| Compound | Space group | Theory | Remark | Bulk over shear modulus | Longitudinal sound speed [km/s] | Transverse sound speed [km/s] | Mean sound speed [km/s] | Debye temperature [K] | Minimum lattice thermal conductivity [W/(m K)] |
|---|---|---|---|---|---|---|---|---|---|
| trigonal Zr₃Te₂S₄ | P3m1 | r2SCAN+rVV10 | - | 1.53 | 3.58 | 2.12 | 2.35 | 237 | 0.50 |
| triclinic C₉H₁₅NO₂ | P1 | r2SCAN+rVV10 | - | 2.55 | 3.77 | 1.91 | 2.15 | 317 | 1.0 |
| monoclinic Sn₂O(C₄O₄)·H₂O | C2/m | r2SCAN+rVV10 | - | 2.27 | 3.93 | 2.07 | 2.32 | 299 | 0.85 |
| monoclinic Cu₂La₄N | C2/m | r2SCAN | metallic, and in good metals electrons carry most of the heat | 2.78 | 3.43 | 1.69 | 1.90 | 193 | 0.44 |